{"compound": "BaMoO₃(100)/LaOBr(001) contact", "method": "r2SCAN+rVV10 with HSE06 band edges", "remark": "this method failed a lab check: a barrier's change between two metals on one substrate", "electron barrier [eV]": 0.416, "hole barrier [eV]": 4.61}
{"compound": "monolayer HfSe2 on Sc(0001)", "method": "r2SCAN+rVV10 with HSE06 band edges", "remark": "the sheet didn't stay whole; this method failed a lab check: a barrier's change between two contacts, against spectra", "electron barrier [eV]": 0.150, "hole barrier [eV]": 0.986}